With r2SCAN, we obtain for HgCd2S3 (Imm2) a shear modulus of 16 GPa and a Young's modulus of 45 GPa.
Calculations on Pt3Cu4Ag (Pmmm) (spin-orbit: if heavy) with the bands' velocities (r²SCAN, with PBEsol's spin-orbit correction) yield a plasma energy in r2SCAN, with any correction for spin-orbit coupling of 5.18 eV.
Calculations on ZrVO4 (C2/c) with r²SCAN+U yield a magnetic moment of 0.00 μB/atom.
Calculations on Cs2SnGe3O9 (P63/m) with Boltzmann equation in r²SCAN yield a share of the lattice thermal conductivity that is tunnelling between modes at 300 K by the Boltzmann equation in r2SCAN of 22.77 %, a ratio of the best direction's lattice thermal conductivity to the worst's at 300 K by the Boltzmann equation in r2SCAN of 1.43, a lattice thermal conductivity in its worst direction at 300 K by the Boltzmann equation in r2SCAN of 1.65 W/(m K), a mean width of the phonons, as a share of their frequency, at 300 K by the Boltzmann equation in r2SCAN of 3.33 % and a mean lattice thermal conductivity in r2SCAN at 300 K of 1.89 W/(m K).
Calculations on CaInO(BO3) (Pnma) with r2SCAN yield a volume of 12.1 Å³/atom.
With r²SCAN+rVV10, we obtain for Li2Zn2W2O9 (P-3c1) a lattice thermal conductivity in its best direction at 300 K by the Boltzmann equation in r2SCAN of 2.01 W/(m K).
With r²SCAN+rVV10, we obtain for ZnAl2GeN4 (Pmn21) a magnetic moment of 0.00 μB/atom.
With the Bethe-Salpeter equation (on r²SCAN's bands), we obtain for BaTeS3 (Pnma) a binding energy of the lowest singlet exciton by the Bethe-Salpeter equation of 0.383 eV, a height of the lowest singlet exciton above the lowest triplet of 147.8 meV and a separation of the lowest singlet from the first that isn't dark of 132 meV.
With r2SCAN, we obtain for Ba2Ru3O8 (C2/m) a density of 6.03 g/cm³, an energy above competing phases of 67 meV/atom and a cohesive energy of 5.30 eV/atom.
With r²SCAN+U, we obtain for CuFeGaO4 (Imma) (remark: without scattering by spins) a lattice thermal conductivity along a at 300 K by the Boltzmann equation in r2SCAN+U of 5.94 W/(m K), a lattice thermal conductivity along b at 300 K by the Boltzmann equation in r2SCAN+U of 7.41 W/(m K), a lattice thermal conductivity along c at 300 K by the Boltzmann equation in r2SCAN+U of 5.46 W/(m K), a lattice thermal conductivity in its best direction at 300 K by the Boltzmann equation in r2SCAN+U of 7.41 W/(m K) and a mean lattice thermal conductivity with one isotope of each element at 300 K by the Boltzmann equation in r2SCAN+U of 6.29 W/(m K).
Calculations on Ba2LuSbO6 (Fm-3m) with r²SCAN0 yield a theoretical least direct gap of 6.99 eV, a density of 7.69 g/cm³ and an energy above competing phases of -125 meV/atom.
With Boltzmann equation in PET-OMat, on a structure that the potential relaxed and DFT didn't, we obtain for Y5Pt2O12 (C2/m) (temperature: 300) (remark: without scattering by electrons or spins; metallic, and in good metals electrons carry most of the heat; the lattice part leaves out scattering by electrons, so may be too high) a mean lattice thermal conductivity at 300 K by the Boltzmann equation in a learned potential of 7.07 W/(m K), a lattice thermal conductivity in its best direction at 300 K by the Boltzmann equation in a learned potential of 9.71 W/(m K), a lattice thermal conductivity in its worst direction at 300 K by the Boltzmann equation in a learned potential of 5.15 W/(m K), a ratio of the best direction's lattice thermal conductivity to the worst's at 300 K by the Boltzmann equation in a learned potential of 1.88, a mean lattice thermal conductivity with one isotope of each element at 300 K by the Boltzmann equation in a learned potential of 7.08 W/(m K) and a lattice thermal conductivity along a at 300 K by the Boltzmann equation in a learned potential of 6.16 W/(m K).